DFT results

compound, space group, theory, remark, result, expt.
"magnetite (iron(II,III) oxide)", Fd-3m, vdW-DF2, "the same as without the splitting, since it is a metal in vdW-DF2", highest vibrational frequency at Γ including longitudinal-transverse optical splitting 571 cm⁻¹, -
epsilon-iron monosilicide, -, r2SCAN+D4, with PBEsol+U's ε∞, highest vibrational frequency at Γ including longitudinal-transverse optical splitting 516 cm⁻¹, -
InTe, Fm-3m, r2SCAN+D3, "the same as without the splitting, since it is a metal in r²SCAN+D3", highest vibrational frequency at Γ including longitudinal-transverse optical splitting 88.1 cm⁻¹, -
Ta3N5, Cmcm, HSEsol, -, highest vibrational frequency at Γ including longitudinal-transverse optical splitting 990 cm⁻¹, -
rhombohedral chromium tribromide, -, B3LYP, it relaxed far from the starting structure, highest vibrational frequency at Γ including longitudinal-transverse optical splitting 301 cm⁻¹, -
xenotime YPO4, I41/amd, DFT-LDA, -, highest vibrational frequency at Γ including longitudinal-transverse optical splitting 1186 cm⁻¹, -
AgAuTe4, P2/c, GGA-PBEsol, "the same as without the splitting, since it is a metal in PBEsol", highest vibrational frequency at Γ including longitudinal-transverse optical splitting 168 cm⁻¹, -
cubic strontium titanate, -, r2SCAN0, -, highest vibrational frequency at Γ including longitudinal-transverse optical splitting 807 cm⁻¹, -
cubic mercury chromium sulfide (HgCr2S4), Fd-3m, "r2SCAN, harmonic", with Born charges and ε∞ in PBEsol+U, highest vibrational frequency at Γ including longitudinal-transverse optical splitting 382 cm⁻¹, -
rock salt potassium bromide, Fm-3m, r2SCAN+rVV10, -, highest vibrational frequency at Γ including longitudinal-transverse optical splitting 169 cm⁻¹; wavenumber of the LO mode at the zone centre 169 cm⁻¹, "zone-centre LO phonon = 163 cm⁻¹ (rock-salt, neutron scattering)"
α-gallium telluride, -, r2SCAN0, -, highest vibrational frequency at Γ including longitudinal-transverse optical splitting 293 cm⁻¹, -
Ti3AlC2, P63/mmc, HSEsol, "the same as without the splitting, since it is a metal in HSEsol", highest vibrational frequency at Γ including longitudinal-transverse optical splitting 706 cm⁻¹, -
hexagonal Ti3GeC2, P63/mmc, GGA-PBEsol, "the same as without the splitting, since it is a metal in PBEsol", highest vibrational frequency at Γ including longitudinal-transverse optical splitting 679 cm⁻¹, -
Ti2InC MAX phase, -, vdW-DF2, "the same as without the splitting, since it is a metal in vdW-DF2", highest vibrational frequency at Γ including longitudinal-transverse optical splitting 567 cm⁻¹, -
calcite-type iron borate, -, "PBEsol, harmonic, on the crystal relaxed again in that", -, highest vibrational frequency at Γ including longitudinal-transverse optical splitting 1258 cm⁻¹, -
zinc-blende BP, F-43m, r2SCAN+D3, -, highest vibrational frequency at Γ including longitudinal-transverse optical splitting 834 cm⁻¹; wavenumber of the LO mode at the zone centre 834 cm⁻¹, zone-centre LO phonon = 830 cm⁻¹ (298 K)
1T-zirconium diselenide, P-3m1, r2SCAN+rVV10, -, highest vibrational frequency at Γ including longitudinal-transverse optical splitting 264 cm⁻¹, -
rutile manganese(II) fluoride, P42/mnm, "r2SCAN+U, harmonic", with Born charges and ε∞ in PBEsol+U, highest vibrational frequency at Γ including longitudinal-transverse optical splitting 487 cm⁻¹, -